First-principles data

Compound	Case	Functional	Distance from Zn to P (the 4 nearest P) [Å]	Stretching force constant between Zn and P (the 4 nearest P) [eV/Å²]	Distance from Zn to Al (the 6 nearest Al) [Å]	Stretching force constant between Zn and Al (the 6 nearest Al) [eV/Å²]
cubic AlP	zinc interstitial (Zn_i), net charge +2 e	PBEsol	2.39	3.8	2.84	1.8